DFT results

* In-Zn-O in the amorphous phase (In:Zn at. ratio 1:1), O atom (of a hydroxyl; neighbours In at 2.12 Å (which has 5 O), In at 2.16 Å (5 O), Zn at 2.46 Å (5 O); H at 1.040 Å; 1.04 Å from the defect) at interstitial H (charge +1; as a hydroxyl; nearest metals Zn at 2.4 Å, In at 2.5 Å, Zn at 2.6 Å, In at 2.7 Å and Zn at 2.7 Å), broadened by 1 eV, energy scale aligned to the experimental peak of ZnO: r2SCAN with a full core hole (remark: such values missed their lab check; a learned potential made the glass; includes a lasting rearrangement of the glass) O K-edge XANES onset energy at σ = 0.25 Mb 532.30 eV, absorption-weighted mean photon energy ⟨E⟩ at the O K edge from 528 to 548 eV 539.59 eV, O K-edge NEXAFS peak position (1st of 4) 533.4 eV, O K-edge photoabsorption peak location (no. 2 of 4) 537.5 eV, energy of the 3rd of 4 peaks in the O K-edge XAS spectrum 540.2 eV, 4th peak energy in O K-XANES (of 4 peaks) 546.2 eV
* amorphous oxide with a metal composition of In:Ga:Zn = 5:1:3, O atom (of a hydroxyl; neighbours In at 2.18 Å (which has 6 O), In at 2.20 Å (5 O), Zn at 2.33 Å (5 O); H at 0.983 Å; 0.98 Å from the defect) at interstitial H (charge +1; as a hydroxyl; nearest metals In at 2.5 Å, In at 2.7 Å, Zn at 2.8 Å, In at 2.9 Å and In at 3.0 Å), broadened by 1 eV, energy scale aligned to the experimental peak of ZnO: r2SCAN with half a core hole (remark: such values missed their lab check; a learned potential made the glass) O K-edge XANES onset energy at σ = 0.25 Mb 533.18 eV, absorption-weighted mean photon energy ⟨E⟩ at the O K edge from 528 to 548 eV 539.75 eV, O K-edge NEXAFS peak position (1st of 2) 535.0 eV, O K-edge photoabsorption peak location (no. 2 of 2) 540.3 eV
* amorphous InGaZnO4, O atom (neighbours Ga at 1.96 Å (which has 5 O), Zn at 1.96 Å (4 O), Ga at 2.02 Å (5 O), Zn at 2.09 Å (5 O)), defect-free, quenched sample 6, 1 eV broadening, energy scale calibrated to ZnO's measured peak: r2SCAN with a full core hole (remark: such values missed their lab check; a learned potential made the glass) O K-edge XANES onset energy at σ = 0.25 Mb 532.38 eV, absorption-weighted mean photon energy ⟨E⟩ at the O K edge from 528 to 548 eV 538.74 eV, O K-edge NEXAFS peak position (1st of 2) 535.2 eV, O K-edge photoabsorption peak location (no. 2 of 2) 539.5 eV
* amorphous oxide with a metal composition of In:Ga:Zn = 1:1:4, O atom (neighbours Ga at 1.90 Å (which has 4 O), Zn at 1.94 Å (4 O), Zn at 1.98 Å (3 O), Zn at 2.06 Å (4 O); 3.45 Å from the defect) at an O vacancy (charge 0; the missing O was bonded to 4 Zn; nearest metals Zn at 1.5 Å, Zn at 1.8 Å, Zn at 1.9 Å, Zn at 2.8 Å and Zn at 3.3 Å), broadened by 1 eV, energy scale aligned to the experimental peak of ZnO: LAK with a full core hole on r2SCAN geometries (remark: such values missed their lab check; a learned potential made the glass) O K-edge XANES onset energy at σ = 0.25 Mb 532.33 eV, absorption-weighted mean photon energy ⟨E⟩ at the O K edge from 528 to 548 eV 538.62 eV, O K-edge NEXAFS peak energy (sole peak) 537.2 eV
* amorphous oxide with a metal composition of In:Ga:Zn = 1:3:2, O atom (neighbours Ga at 1.80 Å (which has 4 O), Ga at 1.83 Å (4 O), Ga at 2.34 Å (5 O); 2.99 Å from the defect) at an O vacancy (charge +2; the missing O was bonded to 1 Ga and 2 Zn; nearest metals Zn at 2.4 Å, Zn at 2.6 Å, Ga at 2.8 Å, Ga at 3.4 Å and Ga at 3.4 Å), broadened by 1 eV, energy scale aligned to the experimental peak of ZnO: r2SCAN with a full core hole (remark: such values missed their lab check; a learned potential made the glass) O K-edge XANES onset energy at σ = 0.25 Mb 531.79 eV, absorption-weighted mean photon energy ⟨E⟩ at the O K edge from 528 to 548 eV 538.78 eV, O K-edge NEXAFS peak position (1st of 4) 533.4 eV, O K-edge photoabsorption peak location (no. 2 of 4) 537.0 eV, energy of the 3rd of 4 peaks in the O K-edge XAS spectrum 539.0 eV, 4th peak energy in O K-XANES (of 4 peaks) 544.8 eV
* amorphous oxide with a metal composition of In:Ga:Zn = 1:3:6, O atom (neighbours Ga at 1.90 Å (which has 4 O), Zn at 1.99 Å (4 O), Zn at 2.02 Å (4 O), Zn at 2.10 Å (5 O)), defect-free quenched configuration #4, spectral broadening 1 eV, measured ZnO peak used as the energy calibration standard: r2SCAN with a full core hole (remark: such values missed their lab check; a learned potential made the glass) O K-edge XANES onset energy at σ = 0.25 Mb 532.37 eV, absorption-weighted mean photon energy ⟨E⟩ at the O K edge from 528 to 548 eV 538.70 eV, O K-edge NEXAFS peak position (1st of 3) 535.2 eV, O K-edge photoabsorption peak location (no. 2 of 3) 538.1 eV, energy of the 3rd of 3 peaks in the O K-edge XAS spectrum 542.1 eV
* amorphous oxide with a metal composition of In:Ga:Zn = 10:1:1, O atom (neighbours In at 2.08 Å (which has 5 O), In at 2.11 Å (6 O), In at 2.16 Å (6 O)), defect-free quenched configuration #2, spectral broadening 1 eV, measured ZnO peak used as the energy calibration standard: LAK with a full core hole on r2SCAN geometries (remark: such values missed their lab check; a learned potential made the glass) O K-edge XANES onset energy at σ = 0.25 Mb 531.01 eV, absorption-weighted mean photon energy ⟨E⟩ at the O K edge from 528 to 548 eV 538.23 eV, O K-edge NEXAFS peak position (1st of 2) 533.3 eV, O K-edge photoabsorption peak location (no. 2 of 2) 537.4 eV
* amorphous In-Ga-Zn oxide (In:Ga:Zn = 4:2:3), O atom (of a hydroxyl; neighbours Zn at 2.02 Å (which has 4 O), Zn at 2.05 Å (4 O), In at 2.30 Å (6 O); H at 0.993 Å; 0.99 Å from the defect) at interstitial H (charge +1; as a hydroxyl; nearest metals Zn at 2.3 Å, Zn at 2.4 Å, In at 2.7 Å, In at 2.8 Å and Ga at 2.9 Å), 1 eV broadening, energy scale calibrated to ZnO's measured peak: r2SCAN with a full core hole (remark: such values missed their lab check; a learned potential made the glass; the structure isn't a minimum in HSE06; includes a lasting rearrangement of the glass) O K-edge XANES onset energy at σ = 0.25 Mb 533.61 eV, absorption-weighted mean photon energy ⟨E⟩ at the O K edge from 528 to 548 eV 539.37 eV, O K-edge NEXAFS peak energy (sole peak) 539.0 eV
* amorphous Ga2O3, O atom (neighbours Ga at 1.85 Å (which has 4 O), Ga at 1.97 Å (5 O), Ga at 2.13 Å (6 O)), defect-free, quenched sample 3, 1 eV broadening, energy scale calibrated to ZnO's measured peak: LAK with a full core hole on r2SCAN geometries (remark: such values missed their lab check; a learned potential made the glass) O K-edge XANES onset energy at σ = 0.25 Mb 532.64 eV, absorption-weighted mean photon energy ⟨E⟩ at the O K edge from 528 to 548 eV 538.49 eV, O K-edge NEXAFS peak position (1st of 2) 534.6 eV, O K-edge photoabsorption peak location (no. 2 of 2) 538.3 eV
* In-Ga-O in the amorphous phase (In:Ga at. ratio 3:1), O atom (neighbours Ga at 1.88 Å (which has 4 O), In at 2.06 Å (6 O), In at 2.10 Å (5 O)), defect-free quenched configuration #4, spectral broadening 1 eV, measured ZnO peak used as the energy calibration standard: LAK with a full core hole on r2SCAN geometries (remark: such values missed their lab check; a learned potential made the glass) O K-edge XANES onset energy at σ = 0.25 Mb 531.92 eV, absorption-weighted mean photon energy ⟨E⟩ at the O K edge from 528 to 548 eV 538.49 eV, O K-edge NEXAFS peak position (1st of 2) 533.8 eV, O K-edge photoabsorption peak location (no. 2 of 2) 537.1 eV
* amorphous oxide with a metal composition of In:Ga:Zn = 1:2:1, O atom (neighbours Ga at 1.83 Å (which has 4 O), Zn at 1.96 Å (5 O), In at 2.14 Å (5 O)), defect-free quenched configuration #3, spectral broadening 1 eV, measured ZnO peak used as the energy calibration standard: r2SCAN with a full core hole (remark: such values missed their lab check; a learned potential made the glass) O K-edge XANES onset energy at σ = 0.25 Mb 532.02 eV, absorption-weighted mean photon energy ⟨E⟩ at the O K edge from 528 to 548 eV 538.54 eV, O K-edge NEXAFS peak position (1st of 4) 534.1 eV, O K-edge photoabsorption peak location (no. 2 of 4) 536.8 eV, energy of the 3rd of 4 peaks in the O K-edge XAS spectrum 539.8 eV, 4th peak energy in O K-XANES (of 4 peaks) 542.4 eV
* amorphous oxide with a metal composition of In:Ga:Zn = 2:1:2, O atom (neighbours Ga at 1.78 Å (which has 4 O), Ga at 1.91 Å (5 O), In at 2.15 Å (6 O)), defect-free quenched configuration #4, spectral broadening 1 eV, measured ZnO peak used as the energy calibration standard: LAK with a full core hole on r2SCAN geometries (remark: such values missed their lab check; a learned potential made the glass) O K-edge XANES onset energy at σ = 0.25 Mb 532.44 eV, absorption-weighted mean photon energy ⟨E⟩ at the O K edge from 528 to 548 eV 539.03 eV, O K-edge NEXAFS peak position (1st of 3) 534.3 eV, O K-edge photoabsorption peak location (no. 2 of 3) 537.9 eV, energy of the 3rd of 3 peaks in the O K-edge XAS spectrum 541.7 eV